r²SCAN+rVV10 predicts that a vacuum-separated ZrO$_2$ (112) slab containing 8 cation planes and constructed from the tetragonal structure (space group P42/nmc) (indexed in a 3.6 × 3.6 × 5.2 Å basis, double-sided HF adsorption, 3 per side per 37 Å² cell) (remark: not checked against measurements; it may have no barrier to the lower form; only metastable) has a ⟨q$_{Bader}$⟩ of cations in cation layer 1 (surface layer = 1, average of both faces) of 2.74 e, a ⟨q$_{Bader}$⟩ of cations in cation layer 2 (surface layer = 1, average of both faces) of 2.69 e, a ⟨q$_{Bader}$⟩ of cations in cation layer 3 (surface layer = 1, average of both faces) of 2.68 e and a ⟨q$_{Bader}$⟩ of cations in cation layer 4 (surface layer = 1, average of both faces) of 2.68 e. r²SCAN+rVV10 predicts that a free-standing (010) film of 6 cation layers cut from polar orthorhombic (Pca21) HfO2 (polar axis c, with 2 × (O added as a peroxide) on each face per 26 Å² cell) (remark: not checked against measurements) has an avg. cation Bader charge, cation layer no. 1 from higher-vacuum-level surface of 2.58 e, an avg. cation Bader charge, cation layer no. 2 from higher-vacuum-level surface of 2.66 e, an avg. cation Bader charge, cation layer no. 3 from higher-vacuum-level surface of 2.66 e, an avg. cation Bader charge, cation layer no. 4 from higher-vacuum-level surface of 2.66 e, an avg. cation Bader charge, cation layer no. 5 from higher-vacuum-level surface of 2.66 e and an avg. cation Bader charge, cation layer no. 6 from higher-vacuum-level surface of 2.66 e. r²SCAN+rVV10 predicts that a free-standing (001) slab of polar orthorhombic (Pca21) Hf$_{0.5}$Zr$_{0.5}$O$_2$ with 6 cation layers (1×2 slab, polar along c, layer-by-layer Hf/Zr ordering, each 53 Å² cell carrying 3 added F⁻ on its positive face and 3 F in place of O on its negative face) (remark: not checked against measurements; it may have no barrier to the lower form; only metastable) has an average net cation charge from Bader analysis in cation layer 1, counted from the face with positive bound charge of 2.66 e, an average net cation charge from Bader analysis in cation layer 2, counted from the face with positive bound charge of 2.67 e, an average net cation charge from Bader analysis in cation layer 3, counted from the face with positive bound charge of 2.67 e, an average net cation charge from Bader analysis in cation layer 4, counted from the face with positive bound charge of 2.67 e, an average net cation charge from Bader analysis in cation layer 5, counted from the face with positive bound charge of 2.67 e and an average net cation charge from Bader analysis in cation layer 6, counted from the face with positive bound charge of 2.66 e. r²SCAN+rVV10 gives a free-standing (001) film of 6 cation layers cut from brookite (Pbca) TiO2 (indexed on a 9.2 × 5.4 × 5.1 Å cell, with 2 × (O added as a peroxide) on each face per 50 Å² cell) (remark: not checked against measurements) an avg. cation Bader charge, cation layer no. 1 from higher-vacuum-level surface of 2.29 e, an avg. cation Bader charge, cation layer no. 2 from higher-vacuum-level surface of 2.35 e, an avg. cation Bader charge, cation layer no. 3 from higher-vacuum-level surface of 2.35 e, an avg. cation Bader charge, cation layer no. 4 from higher-vacuum-level surface of 2.35 e, an avg. cation Bader charge, cation layer no. 5 from higher-vacuum-level surface of 2.35 e and an avg. cation Bader charge, cation layer no. 6 from higher-vacuum-level surface of 2.29 e.